Compound, Case, Theory, Remark, Result
amorphous In-Ga-Zn oxide (In:Ga:Zn = 3:2:1), "In atom (bonded to 6 O; 2.60 Å from the defect) at interstitial H (charge -1; as a hydroxyl; nearest metals In at 2.6 Å, Zn at 2.6 Å, In at 2.7 Å, Ga at 2.8 Å and Ga at 3.0 Å)", LAK on r²SCAN geometries, "such values missed their lab check, which had only other elements; a learned potential made the glass; it may ionize in a larger cell; metals trap two of the electrons, and in HSE06 such forms are almost never as stable as charge +1", indium-115 quadrupolar coupling C_Q 195 MHz
amorphous 5:1:6 indium-gallium-zinc oxide, "In atom (with a share of the trapped electrons; neighbours O at 2.10, 2.32, 2.35, 2.39 and 2.47 Å; nearest metal Zn at 2.72 Å; 2.86 Å from the defect) at interstitial H (charge -1; as a hydroxyl; nearest metals Zn at 2.6 Å, In at 2.7 Å, Ga at 2.8 Å, In at 2.9 Å and In at 2.9 Å)", HSE06 on r²SCAN geometries, "such values missed their lab check, which had only other elements; a learned potential made the glass; it may ionize in a larger cell; metals trap two of the electrons, and in HSE06 such forms are almost never as stable as charge +1", indium-115 quadrupolar coupling C_Q -414 MHz; asymmetry parameter η of the electric field gradient tensor 0.06
amorphous indium-gallium oxide (1:2 In:Ga), "In atom (bonded to 5 O; 2.99 Å from the defect) at an O vacancy with two H 3.5 and 4.1 Å away (charge 0; as two H on metals; the missing O was bonded to 1 In and 2 Ga; the metals nearest to the vacant site are Ga at 2.0 Å, In at 2.0 Å, Ga at 2.3 Å, In at 3.0 Å and In at 3.5 Å)", LAK on r²SCAN geometries, "such values missed their lab check, which had only other elements; a learned potential made the glass", indium-115 quadrupolar coupling C_Q 274 MHz
amorphous In-Zn oxide (In:Zn = 5:1), "In atom (bonded to 6 O; 3.55 Å from the defect) at an O vacancy holding one H (charge +1; as H on metal; the missing O was bonded to 3 In; nearest metals In at 2.0 Å, In at 2.0 Å, In at 2.2 Å, Zn at 3.3 Å and In at 3.6 Å)", LAK on r²SCAN geometries, "such values missed their lab check, which had only other elements; a learned potential made the glass", indium-115 quadrupolar coupling C_Q -280 MHz
amorphous indium-zinc oxide (2:1 In:Zn), "In atom (bonded to 6 O; 2.78 Å from the defect) at an O vacancy (charge +2; the missing O was bonded to 4 In; nearest metals In at 2.3 Å, In at 2.4 Å, In at 2.5 Å, In at 2.8 Å and Zn at 3.4 Å)", HSE06 on r²SCAN geometries, "such values missed their lab check, which had only other elements; a learned potential made the glass", indium-115 quadrupolar coupling C_Q -193 MHz
amorphous indium-gallium oxide (1:5 In:Ga), "In atom (bonded to 6 O; 3.34 Å from the defect) at interstitial H (charge -1; as H on metal; nearest metals Ga at 1.6 Å, In at 2.0 Å, In at 3.3 Å, Ga at 3.4 Å and Ga at 3.5 Å)", LAK on r²SCAN geometries, "such values missed their lab check, which had only other elements; a learned potential made the glass; usually not the lowest form at this charge", indium-115 quadrupolar coupling C_Q -136 MHz
amorphous 2:3:1 indium-gallium-zinc oxide, "In atom (bonded to 6 O; to 5 O without the defect; 2.66 Å from the defect) at interstitial H (charge +1; as a hydroxyl; nearest metals Ga at 2.6 Å, In at 2.7 Å, In at 2.7 Å, Zn at 3.2 Å and Ga at 3.2 Å)", LAK on r²SCAN geometries, "such values missed their lab check, which had only other elements; a learned potential made the glass; includes a lasting rearrangement of the glass", indium-115 quadrupolar coupling C_Q -277 MHz
amorphous 2:1:2 indium-gallium-zinc oxide, "In atom (bonded to 4 O at 2.03 to 2.18 Å), defect-free, quenched sample 6", r²SCAN, "such values missed their lab check, which had only other elements; a learned potential made the glass", indium-115 quadrupolar coupling C_Q 235 MHz; asymmetry parameter η of the electric field gradient tensor 0.73
amorphous indium-zinc oxide (1:1 In:Zn), "In atom (bonded to 5 O; 2.20 Å from the defect) at an O vacancy (charge +2; the missing O was bonded to 2 In and 2 Zn; nearest metals In at 2.2 Å, Zn at 2.3 Å, Zn at 2.5 Å, In at 2.7 Å and Zn at 2.9 Å)", r²SCAN, "such values missed their lab check, which had only other elements; a learned potential made the glass; includes a lasting rearrangement of the glass; the sign means little, as η is near 1", indium-115 quadrupolar coupling C_Q 299 MHz; asymmetry parameter η of the electric field gradient tensor 0.93
amorphous In-Ga oxide (In:Ga = 1:1), "In atom (bonded to 6 O; 3.88 Å from the defect) at interstitial H (charge -1; as H on metal; nearest metals Ga at 1.5 Å, In at 2.0 Å, In at 2.8 Å, Ga at 3.1 Å and In at 3.5 Å)", r²SCAN, "such values missed their lab check, which had only other elements; a learned potential made the glass; usually not the lowest form at this charge", indium-115 quadrupolar coupling C_Q 308 MHz; asymmetry parameter η of the electric field gradient tensor 0.33
amorphous In-Ga-Zn oxide (In:Ga:Zn = 4:2:3), "In atom (bonded to 5 O; 3.19 Å from the defect) at an O vacancy holding one H (charge -1; as H on metal; the missing O was bonded to 1 In, 1 Ga and 2 Zn; nearest metals Ga at 1.7 Å, Zn at 1.9 Å, Zn at 1.9 Å, In at 2.6 Å and Ga at 3.2 Å)", LAK on r²SCAN geometries, "such values missed their lab check, which had only other elements; a learned potential made the glass; metals trap two of the electrons, and in HSE06 such forms are almost never as stable as charge +1", indium-115 quadrupolar coupling C_Q 252 MHz
amorphous 4:1:1 indium-gallium-zinc oxide, "In atom (with a share of the trapped electrons; neighbours O at 2.14, 2.15, 2.19 and 2.23 Å; nearest metal In at 2.87 Å; 2.23 Å from the defect) at an O vacancy (charge 0; the missing O was bonded to 3 In and 1 Zn; nearest metals In at 1.9 Å, In at 2.2 Å, Zn at 2.5 Å, In at 2.6 Å and Ga at 3.2 Å)", HSE06 on r²SCAN geometries, "such values missed their lab check, which had only other elements; a learned potential made the glass", indium-115 quadrupolar coupling C_Q 241 MHz; asymmetry parameter η of the electric field gradient tensor 0.73
amorphous indium-zinc oxide (1:5 In:Zn), "In atom (bonded to 4 O; to 5 O without the defect; 2.54 Å from the defect) at an O vacancy (charge 0; the missing O was bonded to 2 In and 2 Zn; nearest metals In at 1.2 Å, Zn at 2.0 Å, In at 2.5 Å, Zn at 2.7 Å and Zn at 3.6 Å)", LAK on r²SCAN geometries, "such values missed their lab check, which had only other elements; a learned potential made the glass", indium-115 quadrupolar coupling C_Q -236 MHz
amorphous 1:2:1 indium-gallium-zinc oxide, "In atom (neighbours O at 2.08, 2.15, 2.19, 2.42 and 2.61 Å; H at 1.75 Å; nearest metal Ga at 2.99 Å; 1.75 Å from the defect) at interstitial H (charge -1; as H on metal; nearest metals In at 1.7 Å, Ga at 1.8 Å, Ga at 2.5 Å, Zn at 3.1 Å and Ga at 3.4 Å)", r²SCAN, "such values missed their lab check, which had only other elements; a learned potential made the glass; usually not the lowest form at this charge; includes a lasting rearrangement of the glass", indium-115 quadrupolar coupling C_Q -412 MHz; asymmetry parameter η of the electric field gradient tensor 0.77
amorphous 3:1:1 indium-gallium-zinc oxide, "In atom (bonded to 5 O; 3.52 Å from the defect) at an O vacancy (charge 0; the missing O was bonded to 2 In and 1 Ga; nearest metals In at 1.6 Å, Ga at 1.7 Å, In at 2.2 Å, In at 3.1 Å and Zn at 3.5 Å)", LAK on r²SCAN geometries, "such values missed their lab check, which had only other elements; a learned potential made the glass", indium-115 quadrupolar coupling C_Q -229 MHz
amorphous 10:1:1 indium-gallium-zinc oxide, "In atom (bonded to 5 O at 2.03 to 2.22 Å), defect-free, quenched sample 6", HSE06 on r²SCAN geometries, "such values missed their lab check, which had only other elements; a learned potential made the glass", indium-115 quadrupolar coupling C_Q 207 MHz
In2O3 (amorphous), "In atom (bonded to 5 O at 2.06 to 2.26 Å), defect-free, quenched sample 5", r²SCAN, "such values missed their lab check, which had only other elements; a learned potential made the glass", indium-115 quadrupolar coupling C_Q 125 MHz; asymmetry parameter η of the electric field gradient tensor 0.62
amorphous indium-gallium oxide (3:1 In:Ga), "In atom (bonded to 5 O; 3.93 Å from the defect) at interstitial H (charge -1; as a hydroxyl; nearest metals In at 2.5 Å, In at 2.6 Å, In at 2.8 Å, In at 3.0 Å and In at 3.3 Å)", LAK on r²SCAN geometries, "such values missed their lab check, which had only other elements; a learned potential made the glass; it may ionize in a larger cell; metals trap two of the electrons, and in HSE06 such forms are almost never as stable as charge +1", indium-115 quadrupolar coupling C_Q -150 MHz
amorphous indium-gallium oxide (2:1 In:Ga), "In atom (bonded to 6 O; 3.70 Å from the defect) at an O vacancy (charge +2; the missing O was bonded to 2 In and 1 Ga; nearest metals Ga at 2.6 Å, In at 2.6 Å, In at 2.8 Å, In at 3.2 Å and In at 3.4 Å)", HSE06 on r²SCAN geometries, "such values missed their lab check, which had only other elements; a learned potential made the glass; includes a lasting rearrangement of the glass", indium-115 quadrupolar coupling C_Q 214 MHz
amorphous In-Ga-Zn oxide (In:Ga:Zn = 2:1:3), "In atom (bonded to 5 O at 2.04 to 2.30 Å), defect-free, quenched sample 7", HSE06 on r²SCAN geometries, "such values missed their lab check, which had only other elements; a learned potential made the glass", indium-115 quadrupolar coupling C_Q 416 MHz
amorphous 1:1:4 indium-gallium-zinc oxide, "In atom (bonded to 5 O; 3.89 Å from the defect) at an O vacancy holding one H (charge -1; as H on metal; the missing O was bonded to 1 Ga and 2 Zn; nearest metals Ga at 1.6 Å, Zn at 1.7 Å, Zn at 2.3 Å, Zn at 3.1 Å and Zn at 3.2 Å)", HSE06 on r²SCAN geometries, "such values missed their lab check, which had only other elements; a learned potential made the glass; metals trap two of the electrons, and in HSE06 such forms are almost never as stable as charge +1", indium-115 quadrupolar coupling C_Q 219 MHz
amorphous In-Zn oxide (In:Zn = 1:3), "In atom (bonded to 6 O; 3.23 Å from the defect) at an O vacancy holding two H (charge 0; as two H on metals; the missing O was bonded to 1 In and 3 Zn; nearest metals In at 2.0 Å, Zn at 2.1 Å, Zn at 2.1 Å, Zn at 2.3 Å and In at 3.3 Å)", LAK on r²SCAN geometries, "such values missed their lab check, which had only other elements; a learned potential made the glass", indium-115 quadrupolar coupling C_Q 192 MHz